Calculated properties

amorphous SiO$_{2}$ slab with an areal density of 4.1 OH per nm², etch step (*O)3Si(OH) + HCl(g) + H2O(g) → (*O)3SiCl + H2O(g) + H2O(g) (HCl replacing OH, with H2O as the proton's relay), site with one Si atom initially bonded to four O atoms (1.59, 1.61, 1.64, 1.65 Å), 1.45 nm² surface cell by rev-vdW-DF2//r2SCAN+rVV10 (remark: not checked against measurements; a proton is already shared or passed in the adsorbed state; one patch of a glass that a learned potential made; one site of one small amorphous model; the surface is metastable, as it has a lower form) => co-adsorption energy of both molecules before reaction (negative if bound) -1.13 eV
gas-phase abstraction TiCpCl3 + GeH3 → TiCpCl2 + GeH3Cl by PW6B95-D3(BJ)//ωB97X-D3(BJ) (remark: the same calculation in ωB97M-V missed its lab check on transition metals' reaction enthalpies) => reaction enthalpy at 298 K -68.3 kJ/mol
InGaAs2, recoiling As atom, CuAu-ordered zinc blende structure, bonded to 2 Ga and 2 In, 144-atom cell at 0 K, kicked along [1 -0.15 -0.7], 42° from pointing at a bonded neighbour, on a line that passes 1.1 Å from the As atom 4.2 Å ahead, one trajectory after a recoil of 15.7 eV by RPBE on r2SCAN geometries (remark: not checked against measurements) => energy stored in the relaxed damage 4.79 eV
Ru(acac)3 adsorbed on Ru(0001) precovered with 5.7 NH per nm², 1.59 nm² cell, acac: acetylacetonate by rev-vdW-DF2 (remark: this method missed its lab check on clean surfaces) => adsorption energy (negative if bound) -2.11 eV, change in adsorption energy from the clean surface (positive if weaker) 1.04 eV
added fluorine atom in amorphous Ru$_{70}$Ta$_{30}$, in one cell, at the highest saddle of the easiest endless path, with nearby atoms Ta 2.04, Ta 2.06, Ru 2.24 Å away by r²SCAN (remark: a learned potential made the glass) => imaginary vibrational frequency of F in the fixed host (lowest of three modes) 89 cm⁻¹, vibrational frequency of F in the fixed host (middle of three modes) 223 cm⁻¹, vibrational frequency of F in the fixed host (highest of three modes) 544 cm⁻¹
diamond cubic Si (Fd-3m), interstitial Cu, charge 0, spin 1/2, about Td symmetry, nucleus: Si with 4 Si at 2.35 to 2.36 Å, 4.78 Å from the atom with the most spin, mean of 4 alike by r2SCAN on HSE06 geometries (remark: probably depends on the cell's size; the isotropic part lacks core polarization) => isotropic ²⁹Si hyperfine coupling a -65.4 MHz, axial ²⁹Si hyperfine coupling b (A∥ = a + 2b) -2.32 MHz
NH$_{2}$/H-terminated AlN(10$\bar{1}$0) (one NH$_{2}$ on each surface Al, one H on each surface N), band of the antisymmetric N-H stretch of weakly hydrogen-bonded NH2 bonded to Hf (one mode per cell) at the reacting site before the step N-H* + N-Hf(NH2)3* → (N)2Hf(NH2)2* + NH3 (earlier: HfCl4 binds at N-H and loses Cl as HCl, then NH3 replaces the grafted group's Cl with NH2, releasing HCl (three times)), lateral cell size 0.9 nm² by rev-vdW-DF2 (remark: not checked against measurements) => infrared intensity (per cell, field normal to the surface) 3.7 km/mol
NTi (Fm$\bar{3}$m), ordered Ir-for-Ti substitution (1 per 8 Ti sites), neutral Ti7IrN8 cell of symmetry Fm-3m, in tension along [100], other stresses relaxed by r²SCAN => strain energy (at 12.5% tensile strain) 60.0 meV/atom, strain energy (at 15% tensile strain) 86.3 meV/atom, strain energy (at 17.5% tensile strain) 116.7 meV/atom, strain energy (at 20% tensile strain) 149.9 meV/atom, strain energy (at 22.5% tensile strain) 184.4 meV/atom, strain energy (at 25% tensile strain) 219.0 meV/atom